Simulation summary

When Sr on Ga's site in luzonite Ga3AlAs4 (P-43m) (an ordered alloy) is calculated with DD-RSH-CAM, the nearest-neighbour distance d$_{NN}$ of Sr (neighbour: As), charge 0 is 2.85 Å, the magnitude of the Sr displacement from its lattice site for defect charge 0 is 0.54 Å, the nearest-neighbour distance d$_{NN}$ of Sr (neighbour: As), charge -1 is 2.86 Å and the magnitude of the Sr displacement from its lattice site for defect charge -1 is 0.57 Å.